[r²SCAN+rVV10] MnAsSe4 (C2/m): ω_max = 297 cm⁻¹, arithmetic mean of the phonon frequencies = 155 cm⁻¹, Debye characteristic temperature from the first moment of the phonon spectrum = 298 K, largest frequency gap in the phonon band structure = 0 cm⁻¹, zero-point vibrational energy (ZPVE) = 28.9 meV atom⁻¹, isochoric specific heat capacity (298 K) = 0.318 kJ/(kg K)
[r²SCAN+rVV10] orthorhombic Sr2ZnAs2 (Cmc21): ω_max = 223 cm⁻¹, highest Γ-point LO phonon wavenumber = 223 cm⁻¹, arithmetic mean of the phonon frequencies = 129 cm⁻¹, Debye characteristic temperature from the first moment of the phonon spectrum = 248 K, largest frequency gap in the phonon band structure = 0 cm⁻¹, zero-point vibrational energy (ZPVE) = 24.0 meV atom⁻¹
[r2SCAN] Heusler Ni2ZrGa (Fm-3m): ω_max = 230 cm⁻¹, arithmetic mean of the phonon frequencies = 147 cm⁻¹, Debye characteristic temperature from the first moment of the phonon spectrum = 283 K, largest frequency gap in the phonon band structure = 22 cm⁻¹, zero-point vibrational energy (ZPVE) = 27.4 meV atom⁻¹, isochoric specific heat capacity (298 K) = 0.342 kJ/(kg K) [observed: Debye temperature 300 K (Heusler, calorimetric, low-temperature specific heat)]
[r²SCAN+rVV10] hexagonal LaBr3 (P63/m): ω_max = 189 cm⁻¹, highest Γ-point LO phonon wavenumber = 189 cm⁻¹, arithmetic mean of the phonon frequencies = 109 cm⁻¹, Debye characteristic temperature from the first moment of the phonon spectrum = 209 K, largest frequency gap in the phonon band structure = 0 cm⁻¹, zero-point vibrational energy (ZPVE) = 20.3 meV atom⁻¹
[r2SCAN] rhombohedral Ba3SeO6 (R-3): ω_max = 699 cm⁻¹, arithmetic mean of the phonon frequencies = 296 cm⁻¹, Debye characteristic temperature from the first moment of the phonon spectrum = 568 K, largest frequency gap in the phonon band structure = 116 cm⁻¹, zero-point vibrational energy (ZPVE) = 55.1 meV atom⁻¹, isochoric specific heat capacity (298 K) = 0.344 kJ/(kg K)
[r2SCAN] Ca3Ta2O8 (I41/a): ω_max = 840 cm⁻¹, arithmetic mean of the phonon frequencies = 347 cm⁻¹, Debye characteristic temperature from the first moment of the phonon spectrum = 665 K, largest frequency gap in the phonon band structure = 38 cm⁻¹, zero-point vibrational energy (ZPVE) = 64.5 meV atom⁻¹, isochoric specific heat capacity (298 K) = 0.412 kJ/(kg K)
[r²SCAN+rVV10] SrYScTe4 (P2/m): ω_max = 242 cm⁻¹, highest Γ-point LO phonon wavenumber = 242 cm⁻¹, arithmetic mean of the phonon frequencies = 115 cm⁻¹, Debye characteristic temperature from the first moment of the phonon spectrum = 221 K, largest frequency gap in the phonon band structure = 0 cm⁻¹, zero-point vibrational energy (ZPVE) = 21.4 meV atom⁻¹
[r2SCAN] tetragonal Li8N2Se (I41md): ω_max = 720 cm⁻¹, highest Γ-point LO phonon wavenumber = 713 cm⁻¹, arithmetic mean of the phonon frequencies = 370 cm⁻¹, Debye characteristic temperature from the first moment of the phonon spectrum = 709 K, largest frequency gap in the phonon band structure = 32 cm⁻¹, zero-point vibrational energy (ZPVE) = 68.7 meV atom⁻¹
[r2SCAN] monoclinic MnP4 (Cc): ω_max = 545 cm⁻¹, highest Γ-point LO phonon wavenumber = 537 cm⁻¹, arithmetic mean of the phonon frequencies = 343 cm⁻¹, Debye characteristic temperature from the first moment of the phonon spectrum = 658 K, largest frequency gap in the phonon band structure = 0 cm⁻¹, zero-point vibrational energy (ZPVE) = 63.8 meV atom⁻¹
[r2SCAN] monoclinic Ag2RhF8 (C2/m) (remark: has imaginary modes; may be too low, without LO-TO splitting): ω_max = 603 cm⁻¹
[r2SCAN] tolovkite (IrSbS) (P213): ω_max = 360 cm⁻¹, arithmetic mean of the phonon frequencies = 212 cm⁻¹, Debye characteristic temperature from the first moment of the phonon spectrum = 407 K, largest frequency gap in the phonon band structure = 50 cm⁻¹, zero-point vibrational energy (ZPVE) = 39.5 meV atom⁻¹, isochoric specific heat capacity (298 K) = 0.196 kJ/(kg K)
[r2SCAN] tetragonal GeSiS4 (I-4): ω_max = 562 cm⁻¹, highest Γ-point LO phonon wavenumber = 562 cm⁻¹, arithmetic mean of the phonon frequencies = 271 cm⁻¹, Debye characteristic temperature from the first moment of the phonon spectrum = 519 K, largest frequency gap in the phonon band structure = 50 cm⁻¹, zero-point vibrational energy (ZPVE) = 50.3 meV atom⁻¹
[r²SCAN+U+rVV10] triclinic FeSb2F8 (P-1): ω_max = 596 cm⁻¹, highest Γ-point LO phonon wavenumber = 596 cm⁻¹, arithmetic mean of the phonon frequencies = 242 cm⁻¹, Debye characteristic temperature from the first moment of the phonon spectrum = 464 K, largest frequency gap in the phonon band structure = 0 cm⁻¹, zero-point vibrational energy (ZPVE) = 45.0 meV atom⁻¹
[r²SCAN+rVV10] CaSb2F8 (C2/m): ω_max = 602 cm⁻¹, highest Γ-point LO phonon wavenumber = 602 cm⁻¹
[r²SCAN+rVV10] Ba6P3O (Cmc21) (remark: may be too low, without LO-TO splitting): ω_max = 324 cm⁻¹
[r2SCAN] spinel MnSc2Se4: ω_max = 301 cm⁻¹, arithmetic mean of the phonon frequencies = 159 cm⁻¹, Debye characteristic temperature from the first moment of the phonon spectrum = 305 K, largest frequency gap in the phonon band structure = 7 cm⁻¹, zero-point vibrational energy (ZPVE) = 29.5 meV atom⁻¹, isochoric specific heat capacity (298 K) = 0.358 kJ/(kg K)
[r2SCAN] MnP-type ZrTe: ω_max = 207 cm⁻¹, arithmetic mean of the phonon frequencies = 140 cm⁻¹, Debye characteristic temperature from the first moment of the phonon spectrum = 268 K, largest frequency gap in the phonon band structure = 0 cm⁻¹, zero-point vibrational energy (ZPVE) = 26.0 meV atom⁻¹, isochoric specific heat capacity (298 K) = 0.219 kJ/(kg K)
[r2SCAN] monoclinic Sr2Cu(BO3)2 (C2/m): ω_max = 1409 cm⁻¹, highest Γ-point LO phonon wavenumber = 1409 cm⁻¹, arithmetic mean of the phonon frequencies = 463 cm⁻¹, Debye characteristic temperature from the first moment of the phonon spectrum = 888 K, largest frequency gap in the phonon band structure = 208 cm⁻¹, zero-point vibrational energy (ZPVE) = 86.1 meV atom⁻¹
[r²SCAN+rVV10] triclinic BaHfSe3 (P-1) (remark: may be too low, without LO-TO splitting): ω_max = 236 cm⁻¹
[r2SCAN] orthorhombic SrAlH5 (Pbcm): ω_max = 1821 cm⁻¹, highest Γ-point LO phonon wavenumber = 1821 cm⁻¹, arithmetic mean of the phonon frequencies = 794 cm⁻¹, Debye characteristic temperature from the first moment of the phonon spectrum = 1523 K, largest frequency gap in the phonon band structure = 141 cm⁻¹, zero-point vibrational energy (ZPVE) = 147.7 meV atom⁻¹
[r2SCAN] SrCaTi2O6 (Pmc21): ω_max = 829 cm⁻¹, arithmetic mean of the phonon frequencies = 335 cm⁻¹, Debye characteristic temperature from the first moment of the phonon spectrum = 643 K, largest frequency gap in the phonon band structure = 123 cm⁻¹, zero-point vibrational energy (ZPVE) = 62.4 meV atom⁻¹, isochoric specific heat capacity (298 K) = 0.616 kJ/(kg K)
[r2SCAN] tetragonal Al2AsP (I-42d): ω_max = 468 cm⁻¹, highest Γ-point LO phonon wavenumber = 468 cm⁻¹, arithmetic mean of the phonon frequencies = 274 cm⁻¹, Debye characteristic temperature from the first moment of the phonon spectrum = 525 K, largest frequency gap in the phonon band structure = 47 cm⁻¹, zero-point vibrational energy (ZPVE) = 50.9 meV atom⁻¹
[r²SCAN+rVV10] orthorhombic C2H5Cl3O (Pca21): ω_max = 3282 cm⁻¹, highest Γ-point LO phonon wavenumber = 3282 cm⁻¹, arithmetic mean of the phonon frequencies = 983 cm⁻¹, Debye characteristic temperature from the first moment of the phonon spectrum = 1885 K, largest frequency gap in the phonon band structure = 1468 cm⁻¹, zero-point vibrational energy (ZPVE) = 182.7 meV atom⁻¹
[r²SCAN+rVV10] Tl2CaO2 (R-3m): ω_max = 505 cm⁻¹, highest Γ-point LO phonon wavenumber = 504 cm⁻¹, arithmetic mean of the phonon frequencies = 195 cm⁻¹, Debye characteristic temperature from the first moment of the phonon spectrum = 375 K, largest frequency gap in the phonon band structure = 0 cm⁻¹, zero-point vibrational energy (ZPVE) = 36.3 meV atom⁻¹